{"compound": "the bcc Mo(110) / 7 atomic planes of N-terminated WC-type TaN(0001) / bcc Mo(110) junction", "system": "listed from the bottom up, matched at 15:14:15 surface cells, strained by up to 0.9%, close-packed rows parallel", "method": "DFT (PBEsol)", "remark": "the same calculation in r2SCAN missed its lab check; an idealized interface", "interface work of adhesion, TaN/top Mo [J/m^2]": 5.69}
{"compound": "amorphous Ga-Zn-O with Ga:Zn = 1:1", "system": "Zn atom (bonded to 5 O; 3.05 Å from the defect) at an O vacancy (charge 0; the missing O was bonded to 2 Ga and 2 Zn; nearest metals Zn at 1.7 Å, Ga at 1.8 Å, Ga at 1.8 Å, Zn at 2.6 Å and Zn at 3.1 Å)", "method": "LAK on r2SCAN geometries", "remark": "such values missed their lab check; a learned potential made the glass", "⁶⁷Zn quadrupolar coupling constant C_Q [MHz]": 16.3}
{"compound": "Sb adatom on suspended graphene with a double vacancy in which 4 of the edge carbons are substituted by N", "system": "at its adsorption site", "method": "r2SCAN+rVV10", "QB(Sb) [e]": 1.77, "Sb magnetic moment (Hirshfeld) [μB]": 0.00, "net magnetic moment (spin) [μB]": 0, "shortest Sb-N distance [Å]": 2.14}
{"compound": "(0001)-oriented α-Al2O3 with a hydroxylated surface, 15.3 bridge-bonded OH per nm²", "system": "reaction O-H* + SiH2(NEt2)2 → O-SiH2(NEt2)* + HNEt2 (first ligand exchange), 1.37 nm² surface cell", "method": "transition-state theory on HSE06-D3(BJ)//r2SCAN+rVV10", "remark": "r2SCAN+rVV10 missed its lab check on barriers", "log10 of the rate coefficient in s⁻¹ for crossing the barrier out of the adsorbed state at 100 °C": 5.5, "log10 of the rate coefficient in s⁻¹ for crossing the barrier out of the adsorbed state at 200 °C": 6.9, "log10 of the rate coefficient in s⁻¹ for crossing the barrier out of the adsorbed state at 300 °C": 7.8, "log10 of the rate coefficient in s⁻¹ for crossing the barrier out of the adsorbed state at 400 °C": 8.4}
{"compound": "β-Si3N4(0001) termination carrying 6.0 NH2 + 6.0 NH per nm²", "system": "F atom (in F4H2MoN; bonded to Mo) of the adsorbed product of the step N-MoF5* + NH3 → N-MoF4(NH2)* + HF (earlier: MoF6 binds at N-H and loses F as HF), adsorption density 0.67 nm⁻²", "method": "r2SCAN on r2SCAN+rVV10 geometries", "remark": "the product may have lower forms; less sure, as electrons probably drifted into a level that the hole pulls down", "Q_Bader of F (final state, incl. core-hole charge) [e]": 0.03, "screening electrons gained by the adsorbate with the core hole (Bader count, which overstates charge transfer)": 0.37}
{"compound": "Rh/Rh(111), single adatom at a B-type step with alternating Rh and Cu edge atoms", "method": "transition-state theory on PBEsol", "remark": "the same calculation in r2SCAN+rVV10 missed its lab check on barriers; the adatom is metastable, as it's lower once it enters or rearranges the surface; the added element's arrangement is assumed; the prefactor is assumed, and may be tenfold off; only a scale, as the barrier is under 3 kT", "rate constant k(400 °C) per path for descent of the step by the exchange mechanism [s⁻¹]": 1.9e+11}
{"compound": "Zn/Ta co-doped zinc-blende GaN (16.7% Zn and 8.33% Ta, as fractions of cation sites)", "system": "zero stress, one Ga36Zn8Ta4N48 special quasirandom structure (SQS)", "method": "r2SCAN meta-GGA", "remark": "not checked against measurements", "ΔE vs. wurtzite (B4) [meV per formula unit]": 61.6}
{"compound": "gas-phase reaction Al(acac)3 + NH3 → Al(NH2)(acac)2 + Hacac", "system": "acac: acetylacetonato", "method": "r2SCAN-D4//ωB97M-V", "remark": "not checked against measurements; the saddle lies below the separated products; the barrier from the reactants' complex may be much higher", "HTS − ΣH(separated reactants) at 298 K, one step [kJ/mol]": 131.0}
{"compound": "silicon (100)-(2×1) with a single hydrogen on each dimer atom", "system": "etch step (*Si)SiCl3 + HCl(g) → *SiH + SiCl4(g) (HCl breaking the last Si-Si back bond; once the site has reacted with 2 HCl), 1.18 nm² surface cell", "method": "ωB97M-V//r2SCAN+rVV10", "remark": "r2SCAN+rVV10 missed its lab check on barriers; a lower path may exist; includes a rearrangement after desorption; other bonds change too", "overall barrier height with desorption, max(Ej − Ei) for state j after state i [eV]": 2.53}
{"compound": "homogeneous gas-phase reaction in which Si(CH3)3(N(CH3)2) exchanges a ligand with BH3 to yield SiH(CH3)2(N(CH3)2) and BH2CH3", "method": "transition-state theory with Eckart tunneling on CCSD(T)//ωB97X-D3(BJ)", "remark": "not checked against measurements", "common logarithm of the high-pressure limiting rate coefficient in cm³ molecule⁻¹ s⁻¹ at 100 °C": -21.6, "common logarithm of the high-pressure limiting rate coefficient in cm³ molecule⁻¹ s⁻¹ at 200 °C": -20.1, "common logarithm of the high-pressure limiting rate coefficient in cm³ molecule⁻¹ s⁻¹ at 300 °C": -19.1, "common logarithm of the high-pressure limiting rate coefficient in cm³ molecule⁻¹ s⁻¹ at 400 °C": -18.4}
{"compound": "initially clean Mo(100) after adsorption of 7.6 F atoms per nm²", "system": "removal of one surface atom as Mo(g), 0.79 nm² surface cell", "method": "rev-vdW-DF2//r2SCAN+rVV10", "remark": "not checked against measurements; an upper bound; r2SCAN+rVV10's magnetism here may be an artefact", "minimum removal energy over the sites sampled, any ligands coming from the surface [eV]": 7.32}
{"compound": "cobalt aluminide", "space_group": "Pm-3m", "system": "freestanding 1.2 nm thick membrane with (110) surface orientation, made, slab of 6 atomic layers, ordered H adlayer (8.9 atoms/nm²) on the top surface, 300 K, transport along [001]", "method": "DFT (PBEsol)", "remark": "not checked against measurements", "ballistic conductance per unit width at E − EF = -0.2 eV [G₀/nm]": 11.1, "ballistic conductance per unit width at E − EF = -0.1 eV [G₀/nm]": 10.7, "ballistic conductance per unit width at E − EF = +0.1 eV [G₀/nm]": 8.28, "ballistic conductance per unit width at E − EF = +0.2 eV [G₀/nm]": 8.31}